First-principles data

IrWTaTi [#216] by DFT (r2SCAN) -> ħω_p (intraband, unscreened) 3.29 eV, lowest plasmon frequency 16.21 eV, solar absorptivity of the opaque material 38 %, visible transmittance T_vis at a film thickness of 10 nm 10 %, average interband contribution to Im(ε) in the 800–2500 nm range 41
Zn₅Ni₆Ta [#65] by DFT (r2SCAN) -> ħω_p (intraband, unscreened) 3.55 eV, minimum principal-axis bare plasma energy ħω_p,min 2.04 eV, lowest plasmon frequency 15.28 eV, localised surface plasmon Q factor (−ε_1/ε_2) for 633 nm light 0.12, solar absorptivity of the opaque material 40 %, visible transmittance T_vis at a film thickness of 10 nm 18 %
Ti4PS5 [C2/m] by DFT (r2SCAN) -> ħω_p (intraband, unscreened) 3.16 eV, minimum principal-axis bare plasma energy ħω_p,min 1.89 eV, lowest plasmon frequency 20.67 eV, solar absorptivity of the opaque material 56 %, visible transmittance T_vis at a film thickness of 10 nm 41 %, width of the hyperbolic frequency range 0.00 eV
RuFe₄Nb [#216] by DFT (r2SCAN) -> ħω_p (intraband, unscreened) 3.30 eV, lowest plasmon frequency 9.69 eV, solar absorptivity of the opaque material 39 %, visible transmittance T_vis at a film thickness of 10 nm 13 %, average interband contribution to Im(ε) in the 800–2500 nm range 45
AlAu₄Ba [#12] by DFT (r2SCAN) -> ħω_p (intraband, unscreened) 3.91 eV, minimum principal-axis bare plasma energy ħω_p,min 3.59 eV, localised surface plasmon Q factor (−ε_1/ε_2) for 633 nm light 0.35, solar absorptivity of the opaque material 38 %, visible transmittance T_vis at a film thickness of 10 nm 28 %, width of the hyperbolic frequency range 0.00 eV
NbTaZr [#107] by DFT (r2SCAN) -> ħω_p (intraband, unscreened) 5.44 eV, minimum principal-axis bare plasma energy ħω_p,min 4.38 eV, lowest plasmon frequency 12.86 eV, localised surface plasmon Q factor (−ε_1/ε_2) for 633 nm light 0.43, solar absorptivity of the opaque material 34 %, visible transmittance T_vis at a film thickness of 10 nm 27 %
HoHg3 [P63/mmc] by DFT (r2SCAN) -> ħω_p (intraband, unscreened) 5.38 eV, minimum principal-axis bare plasma energy ħω_p,min 5.27 eV, lowest plasmon frequency 9.40 eV, localised surface plasmon Q factor (−ε_1/ε_2) for 633 nm light 1.1, solar absorptivity of the opaque material 28 %, visible transmittance T_vis at a film thickness of 10 nm 30 %
TiGeSe [#129] by DFT (r2SCAN) -> ħω_p (intraband, unscreened) 2.10 eV, minimum principal-axis bare plasma energy ħω_p,min 0.83 eV, lowest plasmon frequency 19.63 eV, solar absorptivity of the opaque material 50 %, visible transmittance T_vis at a film thickness of 10 nm 19 %, width of the hyperbolic frequency range 0.28 eV
SnInBa [#187] by DFT (r2SCAN) -> ħω_p (intraband, unscreened) 3.80 eV, minimum principal-axis bare plasma energy ħω_p,min 2.48 eV, lowest plasmon frequency 10.32 eV, interband absorption onset energy 0.58 eV, solar absorptivity of the opaque material 54 %, visible transmittance T_vis at a film thickness of 10 nm 32 %
Y2PdZn [P4/mmm] by DFT (r2SCAN) -> ħω_p (intraband, unscreened) 5.01 eV, minimum principal-axis bare plasma energy ħω_p,min 4.75 eV, lowest plasmon frequency 11.62 eV, localised surface plasmon Q factor (−ε_1/ε_2) for 633 nm light 0.28, solar absorptivity of the opaque material 42 %, visible transmittance T_vis at a film thickness of 10 nm 44 %
TiAg₃Te₄ [#215] by r2SCAN+rVV10 -> ħω_p (intraband, unscreened) 2.01 eV, lowest plasmon frequency 0.80 eV, spectral width of the transmission window above the plasmon 0.00 eV, solar absorptivity of the opaque material 72 %, visible transmittance T_vis at a film thickness of 10 nm 46 %, average interband contribution to Im(ε) in the 800–2500 nm range 3.8
Zr2PdCu3In2 [P-4m2] by DFT (r2SCAN) -> ħω_p (intraband, unscreened) 3.96 eV, lowest plasmon frequency 13.66 eV, solar absorptivity of the opaque material 50 %, visible transmittance T_vis at a film thickness of 10 nm 35 %, width of the hyperbolic frequency range 0.00 eV, average interband contribution to Im(ε) in the 800–2500 nm range 23
GaZn₂MgBa [#44] by DFT (r2SCAN) -> ħω_p (intraband, unscreened) 4.44 eV, minimum principal-axis bare plasma energy ħω_p,min 4.05 eV, lowest plasmon frequency 10.77 eV, localised surface plasmon Q factor (−ε_1/ε_2) for 633 nm light 0.07, solar absorptivity of the opaque material 40 %, visible transmittance T_vis at a film thickness of 10 nm 24 %
AuCu₄Mg [#216] by DFT (r2SCAN) -> ħω_p (intraband, unscreened) 6.13 eV, localised surface plasmon Q factor (−ε_1/ε_2) for 633 nm light 1.3, solar absorptivity of the opaque material 24 %, visible transmittance T_vis at a film thickness of 10 nm 33 %, average interband contribution to Im(ε) in the 800–2500 nm range 49
Hf5Al3C [P63/mcm] by DFT (r2SCAN) -> ħω_p (intraband, unscreened) 3.22 eV, minimum principal-axis bare plasma energy ħω_p,min 2.27 eV, lowest plasmon frequency 16.33 eV, localised surface plasmon Q factor (−ε_1/ε_2) for 633 nm light 0.11, solar absorptivity of the opaque material 45 %, visible transmittance T_vis at a film thickness of 10 nm 26 %
AlSr₂Si [#38] by DFT (r2SCAN) -> ħω_p (intraband, unscreened) 2.15 eV, minimum principal-axis bare plasma energy ħω_p,min 0.96 eV, lowest plasmon frequency 11.43 eV, interband absorption onset energy 0.36 eV, solar absorptivity of the opaque material 58 %, visible transmittance T_vis at a film thickness of 10 nm 37 %